Formula & Method & Remark & Result \\
\hline
Si$_2$CN$_4$(100) [Aea2] covered by Pt$_3$Ge$_2$(100) [Pnma] & r2SCAN+rVV10 & this method failed a lab check: work of separation & W$_{sep}$ 1.42 J/m2 \\
TaON(100) [P2$_1$/c] covered by Sr$_3$BiN(100) [Pm$\bar{3}$m] & r2SCAN+rVV10 & - & W$_{sep}$ 1.95 J/m2; shortest nearest-neighbour distance across the interface 1.87 angstrom; interface dipole -3.88 eV \\
R-3m RbLaO2(10-14) on Fd-3m Si(110), fit 2 & r2SCAN+rVV10 & - & W$_{sep}$ 0.850 J/m2; shortest nearest-neighbour distance across the interface 1.63 angstrom; interface dipole -2.52 eV \\
Cu$_2$O(110) [Pn$\bar{3}$m] covered by CuAlO$_2$(01$\bar{1}$2) [R$\bar{3}$m] & r2SCAN+rVV10 & - & W$_{sep}$ 1.13 J/m2; shortest nearest-neighbour distance across the interface 1.87 angstrom; interface dipole -0.153 eV \\
P6/mmm YCu5(0001) on P63/mmc Hf(0001) & r2SCAN+rVV10 & - & W$_{sep}$ 3.74 J/m2; shortest nearest-neighbour distance across the interface 2.54 angstrom; Φ(YCu$_5$) − Φ(Hf) 0.00561 eV \\
Gd$_2$O$_3$(110) [Ia$\bar{3}$] covered by GdAlO$_3$(001) [Pnma] & r2SCAN+rVV10 & - & W$_{sep}$ 2.09 J/m2; shortest nearest-neighbour distance across the interface 2.18 angstrom; interface dipole 2.22 eV \\
F-43m CdSe(110) on Immm K2PtS2(011) & r2SCAN+rVV10 & - & W$_{sep}$ 0.398 J/m2; shortest nearest-neighbour distance across the interface 2.66 angstrom; interface dipole 1.84 eV \\
Pm-3m Pd3Sn(110) on P63/mcm Hf5Si3(10-10) & r2SCAN+rVV10 & - & W$_{sep}$ 4.47 J/m2; shortest nearest-neighbour distance across the interface 2.41 angstrom; Φ(Pd$_3$Sn) − Φ(Hf$_5$Si$_3$) 0.643 eV \\
W$_2$C(010) [Pbcn] covered by TaB$_2$(0001) [P6/mmm] & r2SCAN+rVV10 & - & W$_{sep}$ 5.68 J/m2; shortest nearest-neighbour distance across the interface 2.16 angstrom; Φ(TaB$_2$) − Φ(W$_2$C) 0.173 eV \\
MgAl$_2$O$_4$(110) [Fd$\bar{3}$m] covered by CdTe(110) [F$\bar{4}$3m] & r2SCAN+rVV10 & - & W$_{sep}$ 0.490 J/m2; shortest nearest-neighbour distance across the interface 2.20 angstrom; interface dipole 0.176 eV \\
P4/mmm TiAl(101) on P21/c Ag2SiS3(001) & r2SCAN+rVV10 & this method failed a lab check: work of separation & W$_{sep}$ 1.49 J/m2 \\
Sb$_2$Se$_3$(100) [Pnma] covered by Ba$_3$SnO(100) [Pm$\bar{3}$m] & r2SCAN+rVV10 & this method failed a lab check: work of separation & W$_{sep}$ 1.52 J/m2 \\
SrO-ended cubic perovskite-type SrTiO$_3$(001) covered by Sb(0001) & r2SCAN+rVV10 & this method failed a lab check: a work of adhesion's change between two substrates & W$_{sep}$ 0.360 J/m2; min(W$_{sep}$, 2γ_metal) 0.364 J/m2 \\
CdTe(100) [F$\bar{4}$3m] covered by SiC$_2$N$_4$(100) [Pn$\bar{3}$m], lattice match 2 & r2SCAN+rVV10 & - & W$_{sep}$ 1.33 J/m2; shortest nearest-neighbour distance across the interface 2.33 angstrom; interface dipole 0.833 eV \\
PbSe(110) [Fm$\bar{3}$m] covered by NdPdBi(110) [F$\bar{4}$3m], lattice match 2 & r2SCAN+rVV10 & - & W$_{sep}$ 1.15 J/m2; shortest nearest-neighbour distance across the interface 2.66 angstrom; interface dipole -0.440 eV \\
Pbcn Mo2C(101) on I-42m Zr3GeO8(101) & r2SCAN+rVV10 & this method failed a lab check: work of separation & W$_{sep}$ 2.27 J/m2 \\
Sr$_4$P$_2$O(001) [I4/mmm] covered by RuSi(100) [P2$_1$3] & r2SCAN+rVV10 & - & W$_{sep}$ 2.01 J/m2; shortest nearest-neighbour distance across the interface 2.46 angstrom; interface dipole 2.01 eV \\
Ti$_2$AlN(10$\bar{1}$0) [P6$_3$/mmc] covered by Li(110) [Im$\bar{3}$m], lattice match 4 & r2SCAN+rVV10 & - & W$_{sep}$ 1.36 J/m2; shortest nearest-neighbour distance across the interface 2.07 angstrom; Φ(Li) − Φ(Ti$_2$AlN) -0.816 eV \\
WS$_2$(0001) [P6$_3$/mmc] covered by BeO(0001)A [P6$_3$mc] & r2SCAN+rVV10 & - & W$_{sep}$ 0.374 J/m2; shortest nearest-neighbour distance across the interface 2.94 angstrom; interface dipole 0.0764 eV \\
KCl(100) [Fm$\bar{3}$m] covered by BAs(110) [F$\bar{4}$3m] & r2SCAN+rVV10 & - & W$_{sep}$ 0.186 J/m2; shortest nearest-neighbour distance across the interface 3.51 angstrom; interface dipole 0.248 eV \\
Ga$_2$AsP(001) [P$\bar{4}$m2] [zincblende (100)] covered by KMgF$_3$(100) [Pm$\bar{3}$m] & r2SCAN+rVV10 & - & W$_{sep}$ 0.691 J/m2; shortest nearest-neighbour distance across the interface 2.04 angstrom; interface dipole -0.557 eV \\
CaZrO$_3$(001) [Pnma] covered by RbO(001) [Immm] & r2SCAN+rVV10 & - & W$_{sep}$ 0.256 J/m2; shortest nearest-neighbour distance across the interface 3.14 angstrom; interface dipole -0.442 eV \\
ZrO$_2$(100) [Pca2$_1$] covered by HfSi(210) [Pnma] & r2SCAN+rVV10 & this method failed a lab check: work of separation & W$_{sep}$ 1.87 J/m2 \\
In$_4$Se$_3$(010) [Pnnm] covered by Pt(111) [Fm$\bar{3}$m] & r2SCAN+rVV10 & this method failed a lab check: work of separation & W$_{sep}$ 1.72 J/m2 \\